Crystal & Space group & Method & Result \\
\hline
MgPdPt4 & P21/m & DFT-r2SCAN & calculated E_g (with SOC) 0.00 eV \\
La6PdSn2 & P-62m & DFT-r2SCAN & relative change in magnetic moment per unit volumetric strain, (dM/M)/(dV/V) 2.17; K 45.5 GPa \\
intermetallic Fe5CoPt2 & I4/mmm & DFT-r2SCAN & Bader volume averaged over Fe sites 10.8 Å3; Bader volume averaged over Co sites 12.0 Å3; Bader volume averaged over Pt sites 18.9 Å3 \\
Y5Se5S2 & C2/m & r2SCAN+rVV10 & single-crystal elastic constant C46 -3.1 GPa \\
CePtH (cerium platinum hydride) & Cmcm & DFT-r2SCAN & magnitude of m_s(Ce) with SOC 0.72 Bohr magnetons; total spin magnetic moment with spin-orbit coupling 0.82 μB per formula unit \\
GaRhF6 & C2/m & DFT-HSE06 & calculated VBM–CBM gap 4.1 eV \\
LaPdAs (lanthanum palladium arsenide) & P63/mmc & DFT-r2SCAN & interband contribution to ε_2 at 0.5 eV 2.0; interband contribution to ε_2 at 0.75 eV 1.5; interband contribution to ε_2 at 1 eV 1.7; interband contribution to ε_2 at 1.25 eV 4.1; interband contribution to ε_2 at 1.5 eV 23; interband contribution to ε_2 at 2 eV 21 \\
LiZnPO4·H2O & Pca21 & DFT-r2SCAN & effective mass of holes in the b direction 8.8 m_0; hole effective mass along [001] 30 m_0; hole effective mass along the a axis 48 m_0 \\
intermetallic VCoIrZn & F-43m & DFT-r2SCAN & interband contribution to ε_2 at 0.5 eV 38; interband contribution to ε_2 at 0.75 eV 32; interband contribution to ε_2 at 1 eV 35; interband contribution to ε_2 at 1.25 eV 27; interband contribution to ε_2 at 1.5 eV 26; interband contribution to ε_2 at 2 eV 43 \\
intermetallic LaCuZn & C2/m & DFT-r2SCAN & reflectance at 450 nm 54 %; reflectance at 550 nm 61 %; reflectance at 633 nm 63 %; reflectance at 650 nm 63 % \\
NbCrSi4 & C2/m & DFT-r2SCAN & real part of the dielectric function at 633 nm 21; absorptive part ε_2 of the complex permittivity for 633 nm light 16 \\
FeB-type titanium monoboride & - & DFT-r2SCAN & reflectance at 450 nm 46 %; reflectance at 550 nm 46 %; reflectance at 633 nm 47 %; reflectance at 650 nm 47 % \\